We ran rev-vdW-DF2 on Al(C2H5)3 on the C2H5-modified CuAl2(001) slab (θ phase, aluminum termination, initial C2H5 surface density 6.2 per nm²) (slab area 1.46 × 10⁻¹⁴ cm² per cell) (remark: this method missed its lab check on clean surfaces; the surface itself rearranges; it binds differently on the clean surface) and found that its change in adsorption energy relative to the clean surface (positive = weaker binding) is 0.61 eV.
We ran optB88-vdW//rev-vdW-DF2 on Mo((CH3)3CN)2(N(CH3)2)2 adsorbed on Mo(321) precovered with 5.4 Al per nm² (slab area 1.67 × 10⁻¹⁴ cm² per cell) (remark: the same calculation in rev-vdW-DF2 missed its lab check on clean surfaces; an adsorbed state may be short-lived) and found that its change in adsorption energy relative to the clean surface (positive = weaker binding) is 1.64 eV.
When Ru(tmm)(CO)3 adsorbed on Al-terminated RuAl(100) precovered with 14.9 Al per nm² (1.61 nm² cell, tmm: trimethylenemethane) is calculated with r2SCAN+rVV10//rev-vdW-DF2 (remark: the same calculation in rev-vdW-DF2 missed its lab check on clean surfaces; the surface itself rearranges; an adsorbed state may be short-lived; the layer is metastable; it binds differently on the clean surface), the change in adsorption energy relative to the clean surface (positive = weaker binding) is -0.49 eV.
When Ru(cymene)(chd) adsorbed on Ru(0001) precovered with 5.7 NH per nm² (1.59 nm² cell, chd: 1,3-cyclohexadiene, cymene: p-cymene) is calculated with r2SCAN+rVV10//rev-vdW-DF2 (remark: the same calculation in rev-vdW-DF2 missed its lab check on clean surfaces; it binds differently on the clean surface), the change in adsorption energy relative to the clean surface (positive = weaker binding) is 0.96 eV.
When adsorbed HCOO on Rh(111) (cyclopentadienyl precoverage 1.9 nm⁻²) (slab area 1.57 × 10⁻¹⁴ cm² per cell) is calculated with r2SCAN+rVV10//rev-vdW-DF2 (remark: the same calculation in rev-vdW-DF2 missed its lab check on clean surfaces; the slab's lower magnetic state isn't used; the clean surface's cell may differ in width), the change in adsorption energy relative to the clean surface (positive = weaker binding) is -0.11 eV.
When HI on the Al/Ni-terminated (110) surface of NiAl at an initial O coverage of 10.7 atoms nm⁻² (slab area 0.94 × 10⁻¹⁴ cm² per cell) is calculated with RPBE//rev-vdW-DF2 (remark: the same calculation in rev-vdW-DF2 missed its lab check on clean surfaces; the surface itself rearranges; an adsorbed state may be short-lived; it binds differently on the clean surface), the change in adsorption energy relative to the clean surface (positive = weaker binding) is 0.22 eV.
We ran RPBE//rev-vdW-DF2 on NH2 adsorbed on Ir(111) precovered with 3.1 acac per nm² (1.61 nm² cell, acac: acetylacetonate) (remark: the same calculation in rev-vdW-DF2 missed its lab check on clean surfaces; the layer rearranges into a lower form than its reference; the layer has a lower arrangement that the search missed; the search may have missed a lower arrangement of the layer; the clean surface's cell may differ in width) and found that its change in adsorption energy relative to the clean surface (positive = weaker binding) is 0.92 eV.
When atomic Co adsorbed on Co/Si-terminated CoSi(100) precovered with 9.4 SiCl per nm² (slab area 1.17 × 10⁻¹⁴ cm² per cell) is calculated with r2SCAN+rVV10//rev-vdW-DF2 (remark: the same calculation in rev-vdW-DF2 missed its lab check on clean surfaces; the energy of spin polarization is rev-vdW-DF2's; the slab's lower magnetic state isn't used), the change in adsorption energy relative to the clean surface (positive = weaker binding) is -1.99 eV.
We ran rev-vdW-DF2 on SiH4 on Si-terminated C54 TiSi2(111) with 8.8 preadsorbed Si atoms per nm² (slab area 1.36 × 10⁻¹⁴ cm² per cell) (remark: this method missed its lab check on clean surfaces; a pose with a barely broken bond is lower; an adsorbed state may be short-lived) and found that its change in adsorption energy relative to the clean surface (positive = weaker binding) is -0.03 eV.
When SiH2I2 adsorbed on Si-terminated PtSi(011) (axes b < a < c) precovered with 6.3 Cl per nm² (slab area 1.58 × 10⁻¹⁴ cm² per cell) is calculated with rev-vdW-DF2 (remark: this method missed its lab check on clean surfaces; the surface itself rearranges; it binds differently on the clean surface), the change in adsorption energy relative to the clean surface (positive = weaker binding) is 0.26 eV.
We ran r2SCAN+rVV10//rev-vdW-DF2 on CO2 adsorbed on Si-terminated tetragonal MoSi2(112) precovered with 12.1 O per nm² (1.24 nm² cell) (remark: the same calculation in rev-vdW-DF2 missed its lab check on clean surfaces; the surface itself rearranges; the layer has a lower arrangement that the search missed; may include a further rebuilding of the surface; it binds differently on the clean surface) and found that its change in adsorption energy relative to the clean surface (positive = weaker binding) is 0.55 eV.